Computed values

amorphous InGaZnO4, O atom (neighbours Ga at 1.91 Å (which has 4 O), In at 2.21 Å (4 O), In at 2.33 Å (6 O), In at 2.42 Å (6 O); 1.95 Å from the defect) at an O vacancy (charge +2; the missing O was bonded to 3 In and 1 Zn; nearest metals In at 2.2 Å, Zn at 2.3 Å, In at 2.4 Å, In at 2.6 Å and Ga at 3.1 Å) | r²SCAN with half a core hole (remark: such values missed their lab check; a learned potential made the glass) | E_onset(with defect) − E_onset(without defect) for the same atom's O K-edge absorption -0.08 eV | shift of the intensity-weighted mean energy of the O K-edge absorption vs. the same atom with the defect absent -0.52 eV
hydroxylated α-cristobalite SiO₂(101) with 4.9 single silanols per nm², etch step (*O)3SiF + CH2F2(g) → (*O)2SiF2 + *OCH2F (CH2F2 breaking the Si-O back bond), 1.63 nm² supercell | r²SCAN+rVV10 | difference in zero-point energy between the transition state and the adsorbed state (TS minus adsorbed) -0.06 eV | ZPE correction to the transition-state energy (vs. separated reactants) -0.03 eV | zero-point correction to the adsorption energy before reaction 0.03 eV | ΔZPE of reaction (separated reactants → product) 0.06 eV